Simulation summary

Si3N in Cmmm
functional: rev-vdW-DF2
volume: 32.9 Å³/atom

CaMoO₄ in I4₁/a, at 16 GPa
functional: LDA
mean electron mass: 3.68 m_e

MnTiCl6 in R-3, +1.12% shear strain between [11-20] and [0001]
functional: DD-RSH-CAM
net moment: 0.62 μB/atom

CsAlS₂ in C2/c, on the lattice of CsAlSe2
functional: r²SCAN
bulk modulus: 10 GPa

CaTiCl₅ in C2/c
functional: LDA
net moment: 0.14 μB/atom

NiAs-type BaO in P63/mmc, at 16 GPa
functional: GLLB-SC
remark: doubtful
hole mass (harmonic mean over directions): 0.899 m_e

RbErS2 in R-3m, +2% uniaxial strain along [1-100]
functional: r2SCAN0
remark: doubtful: the k-points may have missed a band edge, or a crossing of bands
computed band gap: 4.16 eV

KCrF₂Cl₂ in P4/mmm, on the lattice of KTiF2Cl2
functional: r²SCAN
net moment: 0.50 μB/atom